First-principles data

Within r²SCAN, TbCoGa (Pnma) is found to have a largest local spin moment inside an atomic sphere, neglecting 4f moments of 1.06 Bohr magnetons and a relative energy of the lowest-lying non-altermagnetic spin structure (lowest altermagnet taken as zero) of -21 meV per magnetic atom. ErMn$_{12}$ (I$\bar{4}$m2) was studied in r²SCAN, where its largest local spin moment inside an atomic sphere, neglecting 4f moments equals 3.78 Bohr magnetons and its relative energy of the lowest-lying non-altermagnetic spin structure (lowest altermagnet taken as zero) equals -21 meV per magnetic atom.